Computed values

At the optB88-vdW level, a neutral N vacancy in Al4NP3 (Amm2) (32-atom cell, from the pure elements) (remark: doubtful: it includes the strain energy of another functional's geometry) shows a defect formation enthalpy ΔH_f of 4.01 eV. According to MACE-MPA-0 (machine-learned potential), a neutral Sr-site vacancy in SrPbCdO2Cl2 (No. 8) (28-atom cell, chemical potentials of the pure elements) has a defect formation enthalpy ΔH_f of 6.82 eV. At the r2SCAN meta-GGA level, a neutral B-site vacancy (site 2 of 5) in InB5P3As3 (No. 8) (36-atom cell, chemical potentials of the pure elements) shows a defect formation enthalpy ΔH_f of 0.16 eV. According to r2SCAN meta-GGA, neutral C in an interstitial position in BaMgAu (No. 187) (24-atom cell, chemical potentials of the pure elements) (remark: doubtful) has a defect formation enthalpy ΔH_f of 1.56 eV. At the optB86b-vdW level, a neutral Li antisite on the Ba site (site 1 of 2) in LiBa3Nb2O9 (No. 164) (45-atom cell, chemical potentials of the pure elements) (remark: doubtful: it includes the strain energy of another functional's geometry) shows a defect formation enthalpy ΔH_f of 5.31 eV. According to SevenNet-l3i5 (machine-learned potential), a neutral Au vacancy in Ni2AuSn2 (P3m1) (30-atom cell, from the pure elements) has a defect formation enthalpy ΔH_f of 0.43 eV. According to SevenNet-l3i5 (machine-learned potential), a neutral Hf-site vacancy in Hf2Pt9Bi (No. 123) (24-atom cell, chemical potentials of the pure elements) has a defect formation enthalpy ΔH_f of 5.21 eV. At the HSE06 hybrid DFT level, a neutral Ag-site vacancy in AgSn2TeSe3 (No. 166) (28-atom cell, chemical potentials of the pure elements) (remark: doubtful: it includes the strain energy of another functional's geometry) shows a defect formation enthalpy ΔH_f of -0.11 eV. According to r2SCAN+rVV10+SOC, a neutral Cu-site vacancy (12-fold site) in SrCu12 (No. 12) (Cu-rich case, periodic cell with 26 atoms) (remark: doubtful: it includes the strain energy of another functional's geometry) has a defect formation enthalpy ΔH_f of 1.01 eV. According to r2SCAN meta-GGA, a neutral Pt vacancy in Ti2IrPtCu2Al2 (P-4m2) (32-atom cell, from the pure elements) has a defect formation enthalpy ΔH_f of 3.53 eV. According to r2SCAN+D3(BJ)-ATM, a neutral N interstitial in Sr6N2OF3 (C2/m) (36-atom cell, from the pure elements) (remark: doubtful: it includes the strain energy of another functional's geometry) has a defect formation enthalpy ΔH_f of -3.64 eV. At the PET-OMAD-S (machine-learned potential) level, a neutral N-site vacancy (site 4 of 4) in HfZr6N7 (No. 12) (28-atom cell, chemical potentials of the pure elements) shows a defect formation enthalpy ΔH_f of 3.13 eV. According to HSE06 hybrid DFT, a neutral Ba-site vacancy in Ba2Ag3ZnAl4 (No. 115) (40-atom cell, chemical potentials of the pure elements) (remark: doubtful: it includes the strain energy of another functional's geometry) has a defect formation enthalpy ΔH_f of 2.91 eV. At the HSE06 hybrid DFT level, a neutral N-site vacancy (site 2 of 4) in Zr8CN7 (No. 123) (32-atom cell, chemical potentials of the pure elements) (remark: doubtful: it includes the strain energy of another functional's geometry) shows a defect formation enthalpy ΔH_f of 3.49 eV. At the DFT (PBEsol) level, a neutral Pb antisite on the Sr site in SrPb2O2Cl2 (No. 12) (28-atom cell, chemical potentials of the pure elements) (remark: doubtful: it includes the strain energy of another functional's geometry) shows a defect formation enthalpy ΔH_f of 3.83 eV. According to mBEEF, a neutral W-site vacancy (next to 3 S and 3 Se) in ordered W0.75Mo0.25S1.5Se0.5 (No. 187) (36-atom cell, chemical potentials of the pure elements) (remark: doubtful: it includes the strain energy of another functional's geometry) has a defect formation enthalpy ΔH_f of 5.41 eV. At the PET-OMat-S (machine-learned potential) level, a neutral Ta-site vacancy (next to 8 Ta) in ordered Ta0.75Nb0.25 (No. 123) (Ta-rich case, periodic cell with 32 atoms) shows a defect formation enthalpy ΔH_f of 2.75 eV. According to DFT (PBEsol), a neutral Ti vacancy (site 2 of 6) in Ti4O (Pmmm) (30-atom cell, Ti-rich) has a defect formation enthalpy ΔH_f of 3.69 eV. At the DFT (PBEsol) level, a neutral Br antisite on the Pd site in K5PdO2Br (No. 123) (36-atom cell, chemical potentials of the pure elements) shows a defect formation enthalpy ΔH_f of -0.48 eV. According to PET-OMat-S (machine-learned potential), a neutral Ti-site vacancy in Sc3TiN4 (No. 65) (32-atom cell, chemical potentials of the pure elements) has a defect formation enthalpy ΔH_f of 5.38 eV. At the GAM level, a neutral P-site vacancy (5-fold site) in ordered InP0.5Sb0.5 (No. 2) (36-atom cell, chemical potentials of the pure elements) (remark: doubtful: it includes the strain energy of another functional's geometry) shows a defect formation enthalpy ΔH_f of -0.11 eV. At the r2SCAN meta-GGA level, a neutral Ag vacancy (site 3 of 7) in Ag14GaGe (Amm2) (32-atom cell, from the pure elements) shows a defect formation enthalpy ΔH_f of 0.73 eV. At the DFT (PBEsol) level, a neutral Al-site vacancy in TaPtAl (No. 216) (24-atom cell, chemical potentials of the pure elements) shows a defect formation enthalpy ΔH_f of 4.24 eV. According to DFT (PBEsol), a neutral U antisite on the Ba site in cubic double perovskite Ba2UZnO6 (40-atom cell, chemical potentials of the pure elements) has a defect formation enthalpy ΔH_f of 1.76 eV.